Computed values

* Cu$_{2}$CoTi$_{3}$S$_{8}$ [#166]: r2SCAN length of lattice vector a 6.969 Å, unit-cell edge length c 17.22 Å
* CuMnBiSe$_{3}$ [#11]: r2SCAN (remark: not the ground state) length of lattice vector a 8.098 Å, b 4.042 Å, unit-cell edge length c 8.609 Å, density ρ 6.885 g cm⁻³, mean nearest-neighbor separation 2.594 Å, ∠(a, c) of the conventional cell 104.9 degrees